* InGaZnO<sub>4</sub> quenched into the amorphous state at 270 K ps⁻¹, Zn atom (bonded to 6 O; to 4 O without the defect; 3.49 Å from the defect) at an O vacancy (charge 0; the missing O was bonded to 1 In, 1 Ga and 2 Zn; nearest metals In at 1.6 Å, Zn at 1.8 Å, Ga at 2.3 Å, Zn at 2.8 Å and Ga at 3.4 Å): DFT-r2SCAN (remark: such values missed their lab check; a learned potential made the glass) quadrupole coupling C_Q of ⁶⁷Zn -22.2 MHz, field-gradient asymmetry η 0.12